GGA-PBEsol run on double perovskite NaLa2TaO6 finished: CBM effective mass = 2.41 m_e
GGA-PBEsol run on NbV4Rh (F-43m, No. 216), +3% uniaxial strain parallel to [001] finished: density of states within about 0.2 eV of the Fermi energy = 1.279 states/eV per atom, energy relative to the unstrained structure = 6.733 meV per atom, axial stress under uniaxial loading (tensile positive) = 5.213 GPa
SCAN0 run on Ca4Bi4O8IBr3 (Cm, No. 8) finished: calculated smallest valence-to-conduction band gap at the same k-point = 5.360 eV
LDA (VWN) run on TiFe2Ga (Fm-3m) (remark: doubtful: the cells may differ in a second way, such as a distortion that only some of them made, so their differences needn't come from the stated change) finished: density of states within about 0.2 eV of the Fermi energy = 0.941 states/eV per atom
r²SCAN run on Ti8CoZn3 (P4/mmm, No. 123) finished: mean atomic volume = 15.7 Å³ per atom
r²SCAN run on Mg2MnSe3 (Imm2, No. 44), up-up-down magnetic order finished: magnetic moment = 0.28 μB per atom
GGA-PBEsol run on SnPb4Se5 (R-3m, No. 166) finished: calculated band gap = 0.00 eV
r²SCAN run on Ba2ZrSnS6 (Pmn21) finished: CBM effective mass = 0.40 m_e
PET-OMat-S (machine-learned potential) run on TaCrGe (P-62m, No. 189) finished: formation enthalpy = -0.24 eV/atom
PBEsol+DMFT run on RbKCu2F6 (I422), at 4 GPa finished: largest local d moment surviving at long times in the paramagnet = 0.956 μ_B, maximum equal-time d-shell moment = 0.978 μ_B
GGA-PBEsol run on LaNi (Cmcm, No. 63), +2% biaxial strain parallel to (001) finished: density of states within about 0.2 eV of the Fermi energy = 0.872 states/eV per atom, mean magnitude of the group velocity on the Fermi surface = 3.829 10⁵ m/s, energy relative to the unstrained structure = 2.894 meV per atom, mean in-plane stress (negative in compression) = 1.006 GPa
r²SCAN run on Hf3Ni (Cmcm) finished: density of states within about 0.2 eV of the Fermi energy = 1.071 states/eV per atom